r²SCAN run on CoBr2 (space group P-3m1) finished: elastic constant C33 = 12.5 GPa, elastic constant C44 = 3.2 GPa, elastic constant C66 = 21.4 GPa
PBE run on orthorhombic BeSiN2 (space group Pna21) finished: elastic constant C33 = 502 GPa, elastic constant C44 = 154 GPa, elastic constant C66 = 180 GPa
RPBE run on aluminum nitride finished: elastic constant C33 = 342 GPa, elastic constant C44 = 110 GPa, elastic constant C66 = 121 GPa [experimental value: C33 395 GPa (wurtzite), C44 125 GPa, C66 131 GPa (single crystal, ultrasonic pulse-echo)]
optB86b-vdW run on Bi₂Ge₃O₉ (space group P6₃/m) finished: elastic constant C33 = 80.6 GPa, elastic constant C44 = 26.3 GPa, elastic constant C66 = 42.7 GPa